First-principles data

Pb3HfNb2O9 (space group Cmmm), (001) biaxial strain, ε∥ = +2.4%, ε⊥ = 0
functional: DFT (r2SCAN)
nearest-neighbor distance averaged over all atoms: 2.227 angstrom
minimum first-shell distance around Hf: 2.038 angstrom
longest Hf bond length in the first coordination shell: 2.115 angstrom

Ni5Ga3 (space group Cmmm), uniaxial ε_[001] = +2%, ε⊥ = 0
functional: DFT (PBEsol)
nearest-neighbor distance averaged over all atoms: 2.446 angstrom
minimum first-shell distance around Ni: 2.397 angstrom
longest Ni bond length in the first coordination shell: 2.651 angstrom